Simulation summary

r2SCAN gives the MgBeSe2(110) surface [I-42d] (top layer Se, then MgBe) a surface energy of 0.52 J m-2.
r2SCAN+rVV10 predicts that the (10-11) surface of Cs3Y2Br9 [R-3c] (ending in Br (out of CsBr2) over Br, CsBr (out of CsBr2) and Y) has a surface energy of 0.21 J m-2.
r2SCAN gives the Pb2UTeO8(010) surface [P2_1/c] (top layer O, then Pb) a surface energy of 0.81 J m-2.
r2SCAN gives the (010) surface of SiO2 [P-1] (ending in O over Si) a surface energy of 1.25 J m-2. In the lab, SiO2 (amorphous) shows a mean surface energy of 0.27 J/m² (surface enthalpy).